According to PET-OMAD-S (machine-learned potential), Sn₂MoHfS₈ (C2/m) (+1.6% equibiaxial strain in (001), other strain components zero) has an E(ε) − E(0) of 3.039 meV per atom and an avg. in-plane stress (+ = tension) of 1.320 GPa.

At the HISS level, C₃₄H₂₀F₄O₂ (P1̄) (remark: doubtful) shows a reciprocal of the direction-averaged inverse hole effective mass of 1.866 m0.

According to PBEsol, SrEu3Mg4 (P4/mmm) has an electronic DOS in a window of about ±0.2 eV centered on the Fermi energy of 1.487 states/eV per atom, a DOS spin polarization near E_F of 52.18 %, a Voigt–Reuss–Hill shear modulus of 15.79 GPa, a VRH Young's modulus of 38.92 GPa, a C11 of 54.37 GPa and a C12 of -1.33 GPa.

According to LDA, In₃KSb₂Te₂ (P4̄m2) (remark: doubtful: it includes the strain energy of another functional's geometry) has an enthalpy of formation of -0.3 eV per atom.